DFT results

Q: What does PBEsol give for the (001) Au2Pd3Sn2 surface (C2/m) (6.5 Å film)?
A: The γ_surf is 1.05 J/m2.

Task: estimate the MACE-MPA-0 (machine-learned potential) result for a neutral vacancy on the O sublattice (V_O) (next to 2 Hf and 2 Zn) in Zn4HfSnO8 (P2/m) (28-atom cell, from the pure elements).
Answer: E_form 5.54 eV

Q: What does PBEsol+DMFT give for the (110) HfMnIr2 surface (Fm-3m) (8.9 Å film)?
A: The theoretical bandgap energy is 0.00 eV.

Q: What does LDA give for neutral Li in an interstitial position (Li_i) in ordered Rb1.5K0.5NaBi (P3m1) (32-atom cell)?
A: The theoretical gap between the highest occupied and lowest unoccupied levels is 0.000 eV.

Q: What does PBEsol give for a neutral In interstitial (In_i) in ordered In0.5Al0.5P0.75As0.25 (Fmm2) (32-atom cell, from the pure elements)?
A: The E_form is 3.90 eV.

Q: What does r2SCAN+SOC give for Ti2NbZn (I4/mmm)?
A: The volume is 16.4 Å^3/atom.

Task: estimate the rVV10 result for Hf3PtSe8 (C2/m).
Answer: lowest zone-center optical phonon frequency (negative if imaginary) 22.92 cm^-1

Task: estimate the WC result for Hf2GaC (R3m).
Answer: D(E) averaged from about 0.4 eV below to about 0.4 eV above EF 0.341 states/eV per atom

Q: What does r²SCAN give for Se substituting for N (next to 2 Nb and 4 Zr) in Zr2TiNb2N5 (I4mm) (1 in 25)?
A: The D(E) averaged from about 0.4 eV below to about 0.4 eV above EF is 0.391 states/eV per atom.

Q: What does r²SCAN give for Sn incorporated on the Al sublattice (Sn_Al) (15-fold site) in Ir2Al8Ge (C2/m) (12.5% Sn)?
A: The a is 7.019 Å, the cell length b is 14.72 Å, the unit cell dimension c is 4.731 Å, the doped-site bond distance d_avg, averaged over the 15 nearest neighbours is 3.076 Å and the relative change in volume per atom is 4.824 %.

Q: What does HSE06 give for Hg6Zn3TeS5Se3 (P1) (middle pair) (remark: doubtful: the reference from which the result counts may be unsound)?
A: The E(pair) − E(isolated defects) is -0.041 eV.

Q: What does LDA give for Pb incorporated on the Na sublattice (Pb_Na) in ordered K1.5Na0.5CuAs (Pm) (1 in 4) (remark: doubtful: it includes the strain energy of another functional's geometry)?
A: The substitutional energy is 1.15 eV.

Task: estimate the r²SCAN result for the (010) Pt5Al surface (Cmmm) (5.8 Å film) (remark: doubtful).
Answer: work function φ 5.37 eV

Task: estimate the HSE06 result for the (010) surface of IrAsTe (Pca21) (6.2 Å film).
Answer: γ_surf 0.90 J/m2

Q: What does r²SCAN give for a (100) film of Au3Sn4 (about 8 Å thick (on the ordered crystal's own axes), with Ge for the outermost Sn) (remark: doubtful)?
A: The work function φ is 4.42 eV.

Q: What does PBEsol0 give for ordered Y2Te0.5S0.5Se2 (Cm)?
A: The theoretical bandgap energy is 2.50 eV.

Q: What does PET-MAD-S 1.6 (machine-learned potential) give for Cd incorporated on the Mg sublattice (Cd_Mg) (next to 4 Mg and 12 Ni) in Mg3YNi8 (R3m) (1 in 12)?
A: The substitutional energy is 0.48 eV.

Task: estimate the r²SCAN result for substitutional vanadium in Ge (germanium) (P-3m1) (1 in 36) (remark: doubtful: the moment doesn't fit the electron count, so bands are partly filled on this k-mesh).
Answer: total magnetization of the cell 2.5 μ_B and maximum atom-resolved spin moment 2.082 μ_B

Q: What does LDA give for the (100) Pd4Au5 surface (I4/mmm) (17.0 Å film) (remark: doubtful)?
A: The work function φ is 5.23 eV.

Task: estimate the PBEsol result for N substituting for S (site 1 of 6) in Hg2Zn5S6Se (Cm) (16.7% N) (remark: doubtful).
Answer: total magnetization of the cell 0.105 μ_B and maximum atom-resolved spin moment 0.042 μ_B

Q: What does r²SCAN give for Pb incorporated on the Ge sublattice (Pb_Ge) (site 2 of 2) in Sr2AuGe3 (Fmmm) (1 in 12)?
A: The a is 8.749 Å, the cell length b is 9.320 Å, the unit cell dimension c is 15.14 Å, the doped-site bond distance d_avg, averaged over the 3 nearest neighbours is 2.693 Å and the relative change in volume per atom is 2.730 %.

Q: What does r²SCAN give for the (100) Ni2Ge3O8 surface (C2/m) (14.1 Å film)?
A: The net spin moment is 0.31 μ_B/atom.

Task: estimate the LDA result for neutral Cu in an interstitial position (Cu_i) in ordered WVS2.5Te1.5 (P3m1) (36-atom cell, from the pure elements) (remark: doubtful: it includes the strain energy of another functional's geometry).
Answer: E_form -0.94 eV

Q: What does vdW-DF2 give for neutral H in an interstitial position (H_i) in ordered In0.625Ga0.375Te (I4/mmm) (32-atom cell, from the pure elements) (remark: doubtful: it includes the strain energy of another functional's geometry)?
A: The E_form is 1.02 eV.

Q: What does HSEsol give for neutral antisite Co on the Pd sublattice (Co_Pd) in TiCoPdGa (I-4m2) (32-atom cell) (remark: doubtful: the average over energy may be far from the value at the Fermi level itself, and can even change the other way)?
A: The D(E) averaged from about 0.4 eV below to about 0.4 eV above EF is 0.219 states/eV per atom.

Q: What does HSE06 give for the (10-11) MgZn2N2 surface (P-3m1) (10.2 Å film)?
A: The theoretical min. direct gap is 1.216 eV.

Q: What does r2SCAN+D3(BJ)+SOC give for neutral antisite Au on the Sn sublattice (Au_Sn) in Zr6AuSn2 (P31m) (27-atom cell)?
A: The D(E) averaged from about 0.4 eV below to about 0.4 eV above EF is 1.009 states/eV per atom.

Task: estimate the PET-MAD-S 1.6 (machine-learned potential) result for a neutral Ga-on-N antisite (1-fold site) in Ga5N2P2Sb (Cm) (30-atom cell, from the pure elements) (remark: doubtful: a label or description may not fit the structure that was computed).
Answer: E_form 0.63 eV

Q: What does PET-OMat-S (machine-learned potential) give for ordered Ba0.75Ca0.25ZnSn (C2/m)?
A: The θD from elastic constants is 214.8 K.

Task: estimate the rVV10 result for HfZr2PdNiCuAl3 (Pm) (remark: doubtful: it includes the strain energy of another functional's geometry).
Answer: formation energy per atom -0.58 eV per atom

Task: estimate the PBEsol result for RbLiZnTeS (C2221) (remark: doubtful: it relaxed to a cell whose proportions differ from the given one's by over 8%).
Answer: average electron effective mass 0.20 m_e

Task: estimate the MN12-SX result for Cs2NiBrCl5 (I4mm).
Answer: theoretical largest Eg near the Fermi energy 3.924 eV and theoretical gap between the highest occupied and lowest unoccupied levels 1.673 eV